First-principles data

harmonic transition-state theory on RPBE//rev-vdW-DF2 run on the reaction (CH3)2NNH2* → CH3N(CH2)NH2* + H* on Ru(0001) precovered with 1.9 (EtCp) per nm², 1.59 nm² cell (remark: any barrier to entering the layer is left out; may be too fast, as any rise to the separated fragments isn't counted) finished: log10 of the reactive sticking probability at 300 °C, assuming no blocking by the layer = -17.1
harmonic transition-state theory on rev-vdW-DF2 run on N2H4* dissociation to 2 NH2* on Rh(111) pre-covered with 6.0 Cl atoms/nm², surface cell area 1.01 nm² (remark: this method missed its lab check on clean surfaces' barriers; the barrier may be too low, as DFT didn't follow the whole path; any barrier to entering the layer is left out) finished: log10 of the reactive sticking probability at 300 °C, assuming no blocking by the layer = 0.0
harmonic transition-state theory on optB88-vdW//rev-vdW-DF2 run on reaction Mo((CH3)3CN)2(N(CH3)2)2* → Mo(CH3C(CH2)(CH3)N)((CH3)3CN)(N(CH3)2)2* + H* on Mo(110) precovered with 9.1 O per nm², surface cell area 1.75 nm² (remark: the same calculation in rev-vdW-DF2 missed its lab check on clean surfaces' barriers; may be too fast, as any rise to the separated fragments isn't counted) finished: log10 of the reactive sticking probability at 300 °C, assuming no blocking by the layer = 0.0
harmonic transition-state theory on rev-vdW-DF2 run on the reaction Al(CH3)3* → Al(CH3)2* + CH3* on Al-terminated θ-CuAl2(001) precovered with 2.2 hfac per nm², 1.83 nm² cell, hfac: hexafluoroacetylacetonate (remark: this method missed its lab check on clean surfaces' barriers; the surface itself rearranges; counts from the reactant's rearranged layer; the search may have missed a lower arrangement of the layer; may be too fast, as any rise to the separated fragments isn't counted) finished: log10 of the reactive sticking probability at 300 °C, assuming no blocking by the layer = -7.2